Computed values

Formula & Case & Theory & Remark & Result \\
\hline
Al2O3 on Ga-terminated GaSb(001) & Ga atom (bonded to 2 O at 1.91 to 1.95 Å and 2 Sb at 2.67 to 2.73 Å; 0.8 Å into the GaSb from the interface) in a stack & r²SCAN ΔSCF on HSE06 geometries & atoms' shifts narrowly missed their lab check; one small model of the interface & ΔE$_B$(Ga 2p) referenced to the average line position inside the GaSb 0.57 eV \\
zinc-blende gallium arsenide & Ga$_{\mathrm{As}}$-Li$_{\mathrm{i}}$ pair, charge -1, atom: Ga with 4 Ga at 2.34 to 2.41 Å and 1 Li at 2.43 Å, part of the defect & HSE06 ΔSCF on r²SCAN geometries & such values missed their lab check, which had only other elements; one k-point can split like atoms by about 0.3 eV & Ga 2p XPS chemical shift relative to the defect-free host -1.86 eV \\
Si$_3$N$_4$ on polar GaN surfaces & Ga atom (bonded to 3 N at 1.96 to 2.09 Å and 1 Ga at 2.65 Å; 1.8 Å from the defect's centre; 6.2 Å into the GaN from the interface at the Ga face (0001) of GaN) at an N vacancy (charge -1; 6.0 Å into the GaN from the interface at the N face (000-1) of GaN) in a stack & HSE06 ΔSCF & atoms' shifts narrowly missed their lab check; one small model of the interface & Ga 2p core-level shift relative to the mean binding energy inside defect-free GaN -0.81 eV \\
amorphous Ga-Zn oxide (Ga:Zn = 1:5) & Ga atom (neighbours O at 1.82, 1.84, 1.84 and 1.85 Å; nearest metal Zn at 3.05 Å), defect-free, quenched sample 3 & LAK ΔSCF on r²SCAN geometries & not checked against measurements; a learned potential made the glass & ΔE$_B$(Ga 2p) with respect to the pristine-film Ga average 0.18 eV \\
alpha-aluminum oxide & Ga$_{\mathrm{Al}}$-Zn$_{\mathrm{Al}}$ pair, charge -1, atom: Ga with 6 O at 1.87 to 2.11 Å, part of the defect & r²SCAN ΔSCF & such values missed their lab check, which had only other elements & ΔE$_B$(Ga 2p) relative to Ga_Al (q = 0) -0.51 eV; Ga 2p initial-state CLS vs. Ga_Al (q = 0) -0.52 eV; final-state relaxation contribution to the Ga 2p BE shift (reference: Ga on the Al sublattice at charge 0) 0.01 eV \\
HfO2 on GaN(0001) & Ga atom (bonded to 4 N at 1.90 to 1.98 Å; 1.9 Å from the defect's centre; 1.6 Å into the GaN from the interface at the N face (000-1) of GaN) at an N dangling bond (backed by three Ga) (charge -1; 0.9 Å into the GaN from the interface at the N face (000-1) of GaN) in a stack & HSE06 ΔSCF & atoms' shifts narrowly missed their lab check; one small model of the interface & Ga 2p core-level shift relative to the mean binding energy inside defect-free GaN -0.68 eV \\
Ga$_2$O$_3$ with an amorphous structure & Ga atom (with a share of the trapped electrons; neighbours O at 1.87, 1.91 and 1.91 Å; nearest metal Ga at 2.49 Å; 1.65 Å from the defect) at an O vacancy holding one H (charge -1; as H on metal; the missing O was bonded to 3 Ga; nearest metals Ga at 1.4 Å, Ga at 1.7 Å, Ga at 2.1 Å, Ga at 3.1 Å and Ga at 3.5 Å) & HSE06 ΔSCF on r²SCAN geometries & not checked against measurements; a learned potential made the glass; metals trap two of the electrons; without the cell's charged background, about 0.2 eV higher per unit of positive charge & ΔE$_B$(Ga 2p) with respect to the pristine-film Ga average -0.71 eV \\
low-density amorphous InGaZnO$_4$ (4.75 g/cm³) & Ga atom (with a share of the trapped electrons; neighbours O at 1.85, 1.88 and 1.89 Å; nearest metal Zn at 2.45 Å; 4.6 Å from the defect) at interstitial H (charge -1; as a hydroxyl; nearest metals Zn at 2.6 Å, Zn at 2.7 Å, In at 3.0 Å, Ga at 3.5 Å and In at 3.8 Å) & r²SCAN ΔSCF & not checked against measurements; a learned potential made the glass; the structure isn't a minimum in HSE06; metals trap two of the electrons, and in HSE06 such forms are almost never as stable as charge +1; includes a lasting rearrangement of the glass; without the cell's charged background, about 0.2 eV higher per unit of positive charge & ΔE$_B$(Ga 2p) with respect to the pristine-film Ga average -0.90 eV \\
amorphous mixed oxide of indium, gallium and zinc in the atomic proportions 3:1:2 & Ga atom (neighbours O at 1.87, 1.92, 1.96 and 2.02 Å; H at 1.73 Å; nearest metal In at 3.03 Å; 1.73 Å from the defect) at interstitial H (charge -1; as H on metal; nearest metals Ga at 1.7 Å, In at 1.9 Å, In at 2.3 Å, Zn at 3.2 Å and Ga at 3.5 Å) & r²SCAN ΔSCF & not checked against measurements; a learned potential made the glass; usually not the lowest form at this charge; without the cell's charged background, about 0.2 eV higher per unit of positive charge & ΔE$_B$(Ga 2p) with respect to the pristine-film Ga average 0.11 eV \\
amorphous Ga-Zn oxide (Ga:Zn = 2:1) & Ga atom (with a share of the trapped electrons; neighbours O at 1.86, 1.86 and 1.97 Å; nearest metal Ga at 2.57 Å; 1.44 Å from the defect) at an O vacancy (charge 0; the missing O was bonded to 2 Ga and 1 Zn; nearest metals Ga at 1.4 Å, Zn at 1.7 Å, Ga at 1.8 Å, Zn at 3.3 Å and Ga at 3.5 Å) & r²SCAN ΔSCF & not checked against measurements; a learned potential made the glass & ΔE$_B$(Ga 2p) with respect to the pristine-film Ga average -0.32 eV \\
amorphous mixed oxide of indium, gallium and zinc in the atomic proportions 4:1:1 & metal with a share of the trapped electrons at an O vacancy holding one H (charge -1; with two electrons trapped on metals) & HSE06 ΔSCF on r²SCAN geometries & not checked against measurements; a learned potential made the glass; without the cell's charged background, about 0.2 eV higher per unit of positive charge; most sites may ionize in a larger cell; some sites aren't minima in HSE06; some sites include a lasting rearrangement of the glass; most sites are probably less stable than at charge +1 & avg. ΔBE(Ga 2p) (9 Ga sites, vs. mean Ga BE of the defect-free film) -0.40 eV; lowest Ga 2p chemical shift from the mean gallium binding energy in the defect-free film (9 sites where the atom is gallium) -0.68 eV; shift in Ga 2p core-electron binding energy (ΔCEBE) from the Ga average of the film without defects, maximum of 9 gallium sites -0.04 eV; avg. ΔBE(In 3d) (33 In sites, vs. mean In BE of the defect-free film) -0.31 eV; lowest In 3d chemical shift from the mean indium binding energy in the defect-free film (33 sites where the atom is indium) -0.84 eV; shift in In 3d core-electron binding energy (ΔCEBE) from the In average of the film without defects, maximum of 33 indium sites 0.23 eV \\
amorphous In-Ga-O with In:Ga = 2:1 & Ga atom (with a share of the trapped electrons; neighbours O at 1.96, 2.00, 2.02 and 2.02 Å; nearest metal In at 2.77 Å; 1.91 Å from the defect) at an O vacancy holding one H (charge -1; as H on metal; the missing O was bonded to 1 In and 2 Ga; nearest metals In at 1.7 Å, Ga at 1.9 Å, Ga at 2.4 Å, In at 3.2 Å and Ga at 3.4 Å) & r²SCAN ΔSCF & not checked against measurements; a learned potential made the glass; it may ionize in a larger cell; metals trap two of the electrons, and in HSE06 such forms are almost never as stable as charge +1; without the cell's charged background, about 0.2 eV higher per unit of positive charge & ΔE$_B$(Ga 2p) with respect to the pristine-film Ga average -0.81 eV \\